Simulation summary

When SiMeCl3 adsorbed on α-cristobalite SiO2(101) with 2.4 OSiMe3 and 2.4 OH per nm² (coverage 0.61 per nm², intact) is calculated with rev-vdW-DF2//r2SCAN+rVV10 (remark: not checked against measurements; one of several forms of this termination), the adsorption energy, defined as E(adsorbate/surface) − E(surface) − E(free adsorbate) is -0.37 eV.